DFT results

Crystal	Method	Remark	Result
Ga2O3(100) (C2/m) deposited on ScPO4(110) (I41/amd)	r2SCAN+rVV10 with HSE06 band edges	-	valence band step from ScPO4 to Ga2O3 1.05 eV; conduction band step from ScPO4 to Ga2O3 -1.49 eV
PdSi on CdZnTe2(001)	r2SCAN meta-GGA	-	energy per unit interface area 0.44 J/m2
Cu(001) on Sb2O3(100) (valentinite structure)	r2SCAN+rVV10 with HSE06 band edges	-	Schottky barrier Φn 1.10 eV
W(100) (Im-3m)/Ba3Nb2O8(01-12) (R-3m)	r2SCAN+rVV10	this method failed a lab check: work of separation	work of separation W_sep 1.42 J/m2
KNbO3/K0.5Ag0.5NbO3, (001) orientation, at the in-plane lattice constant of KNbO3	a dielectric-dependent hybrid + spin-orbit coupling	this method failed a lab check: barrier for electrons	conduction band step from KNbO3 to K0.5Ag0.5NbO3 0.081 eV
Cr3Si/Si(100) Schottky junction, with Ba segregation	r2SCAN meta-GGA	-	energy per unit interface area 1.55 J/m2
largely disordered Pt3Lu/a-HfO2, with 2 O/nm² at the interface	r2SCAN meta-GGA	a learned potential made the glass; this method failed its lab check	effective work function 4.763 eV
In0.5Ga0.5As/In0.8125Al0.1875P, (001) orientation, at the in-plane lattice constant of GaAs0.6875Sb0.3125	HSE06 + spin-orbit coupling	-	conduction band step from In0.5Ga0.5As to In0.8125Al0.1875P 0.503 eV; valence band step from In0.8125Al0.1875P to In0.5Ga0.5As 0.609 eV; calculated bandgap of In0.5Ga0.5As 0.717 eV; calculated bandgap of In0.8125Al0.1875P 1.830 eV